Computed values

TaTi2Co9 [No. 164] | MACE-MPA-0 (machine-learned potential) (remark: doubtful: the cell and its end members may not have kept one structure) | energy of mixing from TiCo3 and TaCo3 in the Pm-3m structure -2.423 meV/atom